Computed values

According to r2SCAN, SrPd5Sb2 (Immm) has a permittivity at 633 nm (ε1) of -3.7 and a permittivity at 633 nm (ε2) of 14.
According to r2SCAN, CuAgIn4 (I4/mcm) has a permittivity at 633 nm (ε1) of -28 and a permittivity at 633 nm (ε2) of 27.
At the r2SCAN level, Lu5Ir2 (C2/c) shows a permittivity at 633 nm (ε1) of 1.3 and a permittivity at 633 nm (ε2) of 15.
At the r2SCAN level, AgZn2 (Fd-3m) shows a permittivity at 633 nm (ε1) of -9.2 and a permittivity at 633 nm (ε2) of 36.